Computed values

HSE06 on r²SCAN geometries predicts that an In atom (bonded to 5 O; to 6 O without the defect; 3.61 Å from the defect) at interstitial H (charge -1; as H on metal; nearest metals Ga at 1.8 Å, In at 2.0 Å, Zn at 2.5 Å, In at 3.1 Å and Ga at 3.2 Å) in amorphous multicomponent oxide with In, Ga and Zn cations in a mole ratio of 2:1:1 (remark: such values missed their lab check, which had only other elements; a learned potential made the glass; usually not the lowest form at this charge) has a quadrupole coupling C_Q of ¹¹⁵In of 122 MHz.
HSE06 on r²SCAN geometries gives an In atom (bonded to 6 O; 3.89 Å from the defect) at an O vacancy (charge 0; the missing O was bonded to 2 In and 2 Zn; nearest metals Zn at 1.6 Å, In at 2.0 Å, Zn at 2.2 Å, In at 2.6 Å and Zn at 2.7 Å) in amorphous InZnO_x (In/Zn = 1/3) (remark: such values missed their lab check, which had only other elements; a learned potential made the glass; it may ionize in a larger cell) a quadrupole coupling C_Q of ¹¹⁵In of 107 MHz.
r2SCAN meta-GGA predicts that an In atom (bonded to 6 O at 2.13 to 2.26 Å) in amorphous multicomponent oxide with In, Ga and Zn cations in a mole ratio of 5:1:6 (defect-free, melt-quenched sample 4) (remark: such values missed their lab check, which had only other elements; a learned potential made the glass) has a quadrupole coupling C_Q of ¹¹⁵In of 176 MHz and a field-gradient asymmetry η of 0.48.
r2SCAN meta-GGA predicts that an In atom (neighbours O at 2.08, 2.09, 2.16 and 2.16 Å; H at 1.87 Å; nearest metal Ga at 3.17 Å; 1.87 Å from the defect) at an O vacancy holding one H (charge +1; as H on metal; the missing O was bonded to 2 In and 1 Ga; nearest metals In at 2.0 Å, Ga at 2.0 Å, In at 2.1 Å, Ga at 3.0 Å and In at 3.5 Å) in amorphous InGaZnO4 of low density (5.24 g/cm³) (remark: such values missed their lab check, which had only other elements; a learned potential made the glass; the sign means little, as η is near 1) has a quadrupole coupling C_Q of ¹¹⁵In of -262 MHz and a field-gradient asymmetry η of 0.94.
HSE06 on r²SCAN geometries gives an In atom (neighbours O at 2.07, 2.07, 2.13, 2.16 and 2.42 Å; nearest metal In at 3.31 Å; 2.84 Å from the defect) at interstitial H (charge +1; as a hydroxyl; nearest metals In at 2.7 Å, In at 2.7 Å, In at 2.8 Å, In at 3.0 Å and In at 3.1 Å) in amorphous multicomponent oxide with In, Ga and Zn cations in a mole ratio of 4:1:1 (remark: such values missed their lab check, which had only other elements; a learned potential made the glass; the structure isn't a minimum in HSE06; includes a lasting rearrangement of the glass) a quadrupole coupling C_Q of ¹¹⁵In of 215 MHz and a field-gradient asymmetry η of 0.84.
r2SCAN meta-GGA predicts that an In atom (neighbours O at 2.05, 2.06 and 2.21 Å; H at 1.73 Å; nearest metal Ga at 3.05 Å; 1.73 Å from the defect) at interstitial H (charge -1; as H on metal; nearest metals In at 1.7 Å, Zn at 1.9 Å, Ga at 2.3 Å, Ga at 2.9 Å and In at 3.3 Å) in amorphous multicomponent oxide with In, Ga and Zn cations in a mole ratio of 1:3:2 (remark: such values missed their lab check, which had only other elements; a learned potential made the glass; usually not the lowest form at this charge) has a quadrupole coupling C_Q of ¹¹⁵In of 380 MHz and a field-gradient asymmetry η of 0.86.
r2SCAN meta-GGA predicts that an In atom (bonded to 5 O; 3.47 Å from the defect) at interstitial H (charge -1; as a hydroxyl; nearest metals Ga at 2.4 Å, In at 2.4 Å, Zn at 2.5 Å, Zn at 2.7 Å and In at 3.1 Å) in amorphous multicomponent oxide with In, Ga and Zn cations in a mole ratio of 2:2:1 (remark: such values missed their lab check, which had only other elements; a learned potential made the glass; metals trap two of the electrons, and in HSE06 such forms are almost never as stable as charge +1; includes a lasting rearrangement of the glass) has a quadrupole coupling C_Q of ¹¹⁵In of -251 MHz and a field-gradient asymmetry η of 0.51.
HSE06 on r²SCAN geometries gives an In atom (bonded to 5 O at 2.02 to 2.19 Å) in In2O3 (amorphous) (defect-free, melt-quenched sample 4) (remark: such values missed their lab check, which had only other elements; a learned potential made the glass; the sign means little, as η is near 1) a quadrupole coupling C_Q of ¹¹⁵In of -201 MHz.
r2SCAN meta-GGA gives an In atom (bonded to 5 O; to 6 O without the defect; 2.45 Å from the defect) at an O vacancy holding two H (charge +2; as one H on metal and a hydroxyl; the missing O was bonded to 2 In and 1 Ga; nearest metals Ga at 1.8 Å, In at 2.2 Å, In at 2.4 Å, Ga at 3.4 Å and Zn at 3.5 Å) in amorphous multicomponent oxide with In, Ga and Zn cations in a mole ratio of 3:1:2 (remark: such values missed their lab check, which had only other elements; a learned potential made the glass) a quadrupole coupling C_Q of ¹¹⁵In of -209 MHz and a field-gradient asymmetry η of 0.32.
r²SCAN with semicore states gives an In atom (bonded to 5 O at 2.05 to 2.28 Å) in amorphous multicomponent oxide with In, Ga and Zn cations in a mole ratio of 3:1:1 (defect-free, melt-quenched sample 3) (remark: such values missed their lab check, which had only other elements; a learned potential made the glass; the sign means little, as η is near 1) a quadrupole coupling C_Q of ¹¹⁵In of -257 MHz.
r²SCAN with semicore states predicts that an In atom (bonded to 6 O at 2.13 to 2.45 Å) in amorphous InGaO_x (In/Ga = 1/1) (defect-free, melt-quenched sample 1) (remark: such values missed their lab check, which had only other elements; a learned potential made the glass) has a quadrupole coupling C_Q of ¹¹⁵In of 143 MHz.
LAK on r²SCAN geometries gives an In atom (bonded to 6 O at 2.10 to 2.36 Å) in amorphous multicomponent oxide with In, Ga and Zn cations in a mole ratio of 2:1:2 (defect-free, melt-quenched sample 4) (remark: such values missed their lab check, which had only other elements; a learned potential made the glass) a quadrupole coupling C_Q of ¹¹⁵In of -212 MHz.
LAK on r²SCAN geometries predicts that an In atom (bonded to 6 O; to 5 O without the defect; 3.87 Å from the defect) at an O vacancy (charge 0; the missing O was bonded to 3 In and 1 Ga; nearest metals In at 1.9 Å, In at 2.2 Å, In at 2.5 Å, Ga at 3.1 Å and Ga at 3.5 Å) in amorphous InGaO_x (In/Ga = 3/1) (remark: such values missed their lab check, which had only other elements; a learned potential made the glass; it may ionize in a larger cell; includes a lasting rearrangement of the glass; the sign means little, as η is near 1) has a quadrupole coupling C_Q of ¹¹⁵In of 218 MHz.
HSE06 on r²SCAN geometries predicts that an In atom (bonded to 5 O at 2.04 to 2.23 Å) in amorphous In-Ga-Zn oxide (In:Ga:Zn = 3:2:1) (defect-free, quenched sample 2) (remark: such values missed their lab check, which had only other elements; a learned potential made the glass) has a quadrupole coupling C_Q of ¹¹⁵In of -204 MHz.
LAK on r²SCAN geometries predicts that an In atom (bonded to 6 O; 2.62 Å from the defect) at interstitial H (charge -1; as a hydroxyl; nearest metals Zn at 2.3 Å, In at 2.5 Å, In at 2.6 Å, In at 2.8 Å and In at 2.8 Å) in amorphous In-Zn oxide (In:Zn = 1:1) (remark: such values missed their lab check, which had only other elements; a learned potential made the glass; metals trap two of the electrons, and in HSE06 such forms are almost never as stable as charge +1; includes a lasting rearrangement of the glass) has a quadrupole coupling C_Q of ¹¹⁵In of -193 MHz.
HSE06 on r²SCAN geometries predicts that an In atom (bonded to 6 O; 3.98 Å from the defect) at interstitial H (charge -1; as H on metal; nearest metals Zn at 1.8 Å, In at 2.0 Å, In at 2.1 Å, Zn at 3.2 Å and In at 3.3 Å) in amorphous multicomponent oxide with In, Ga and Zn cations in a mole ratio of 10:1:1 (remark: such values missed their lab check, which had only other elements; a learned potential made the glass; usually not the lowest form at this charge) has a quadrupole coupling C_Q of ¹¹⁵In of 152 MHz.